Calculated properties

1. Au2NiO4 [I41/a], +1% biaxial strain in the (001) plane, other dimensions held: GGA-PBE strain energy 2.264 meV/atom, half-trace of the in-plane stress tensor (compression negative) 3.201 GPa
2. SnMg4SiO8 [F-43m], -1.5% biaxial strain in the (001) plane: rigid-ion Morse (force field) strain energy 2.818 meV/atom, half-trace of the in-plane stress tensor (compression negative) -2.889 GPa
3. Ni6PtFe [P4/mmm], +1.12% shear strain between [100] and [001]: PET-OMat-S (machine-learned potential) strain energy 0.543 meV/atom, τ 1.348 GPa
4. Pd2PtFe9 [P4/mmm], +1% biaxial strain in the (001) plane: EAM (force field) strain energy 0.383 meV/atom, half-trace of the in-plane stress tensor (compression negative) 0.355 GPa
5. Ge3Si3N8 [P-6], -3% uniaxial strain along [11-20]: PET-MAD-S 1.6+D3(BJ) (machine-learned potential) strain energy 8.626 meV/atom, uniaxial stress (tension positive) -7.950 GPa
6. GeSi2 [I-4m2], +2% uniaxial strain along [001]: PET-OMAD-S (machine-learned potential) strain energy 2.364 meV/atom, uniaxial stress (tension positive) 1.883 GPa
7. MoTiSTe3 [P3m1], -1.5% uniaxial strain along [0001]: rev-vdW-DF2 strain energy 0.776 meV/atom, uniaxial stress (tension positive) -0.628 GPa
8. PtHfS4 [P2/m], +3% biaxial strain in the (100) plane: r2SCAN+D3(BJ) strain energy 17.39 meV/atom, half-trace of the in-plane stress tensor (compression negative) 4.395 GPa
9. Ga2CO [P3m1], -0.5% uniaxial strain along [11-20]: PET-OMat-S (machine-learned potential) strain energy 0.171 meV/atom, uniaxial stress (tension positive) -0.986 GPa
10. CdHgSSe [P3m1], +1% biaxial strain in the (0001) plane: MACE-MPA-0 (machine-learned potential) strain energy 1.286 meV/atom, half-trace of the in-plane stress tensor (compression negative) 0.715 GPa
11. In2Ga3AlN6 [Pm], +1.5% biaxial strain in the (001) plane: GFN1-xTB (tight binding) strain energy 3.337 meV/atom, half-trace of the in-plane stress tensor (compression negative) 2.446 GPa
12. Al3GaAsSb3 [Cm], +2% biaxial strain in the (100) plane, other dimensions held: GGA-PBEsol strain energy 8.937 meV/atom, half-trace of the in-plane stress tensor (compression negative) 2.530 GPa
13. Bi8Se3S [P3m1], +1.6% uniaxial strain along [0001]: GFN1-xTB (tight binding) (remark: doubtful: it relaxed to a cell whose proportions differ from the given one's by over 8%) strain energy 0.532 meV/atom, uniaxial stress (tension positive) 0.456 GPa
14. TiZrPb2O6 [Pmm2], -2.25% biaxial strain in the (001) plane, other dimensions held: GGA-PBEsol strain energy 14.59 meV/atom, half-trace of the in-plane stress tensor (compression negative) -7.924 GPa
15. AgCu2Al3 [Fmm2], +1.6% biaxial strain in the (001) plane: PET-OMat-S (machine-learned potential) strain energy 3.098 meV/atom, half-trace of the in-plane stress tensor (compression negative) 1.941 GPa
16. AlIn6As7 [Cm], -1.6% uniaxial strain along [100]: r²SCAN strain energy 1.264 meV/atom, uniaxial stress (tension positive) -0.902 GPa